First-principles data

half-Heusler LiMgBi was studied in HSE06 with spin-orbit coupling, where its theoretical band gap equals 0.48 eV. Measurements on LiMgBi (F-43m) find a band gap of 0.4 eV (antifluorite type).
LaRu2B6 (space group Immm) was studied in r2SCAN, where its theoretical band gap equals 0.00 eV.
hexagonal ScIBr (space group P63mc, no. 186) was studied in r2SCAN+rVV10, where its theoretical band gap equals 0.32 eV.
Within r2SCAN+U, Co3Mn7O16 (space group Pm) is found to have a theoretical band gap of 1.42 eV.
Within HSE06, tetragonal Ag2ZnGeTe4 (space group I-42m, no. 121) is found to have a theoretical band gap of 0.34 eV.
tetragonal silver beryllium aluminum telluride AgBe2AlTe4 (space group I-4, no. 82) was studied in HSE06, where its theoretical band gap equals 2.33 eV.
Na3AlAs2 (space group Ibam) was studied in r2SCAN, where its theoretical band gap equals 1.51 eV.
Within r2SCANh, rhombohedral BiAlO3 is found to have a theoretical band gap of 4.20 eV.
Within r2SCAN, CsLi3(N3)4 (space group C2) is found to have a theoretical band gap of 4.72 eV.
Within r2SCAN, tetragonal lanthanum rhodium phosphide La2Rh4P3 (space group I-4m2, no. 119) is found to have a theoretical band gap of 0.00 eV.
monoclinic aluminum titanium nitride AlTi3N5 (space group Cm, no. 8) was studied in HSE06, where its theoretical band gap equals 1.39 eV.
Within r2SCAN, tetragonal sodium cadmium sulfide Na2CdS2 (space group P42/nmc, no. 137) is found to have a theoretical band gap of 1.91 eV.
ScTa2O6Br (space group Cmcm) was studied in r2SCAN+rVV10, where its theoretical band gap equals 0.00 eV.
Within r2SCAN, SrCrO2 (space group P4/mmm) is found to have a theoretical band gap of 0.55 eV.
Within r2SCAN, tetragonal K-Au-Sn compound K5AuSn4 (space group I-4, no. 82) is found to have a theoretical band gap of 0.88 eV.
monoclinic Eu-Ir-Ga-Sn compound Eu2Ir2GaSn3 (space group Cm, no. 8) was studied in LDA, where its theoretical band gap equals 0.00 eV.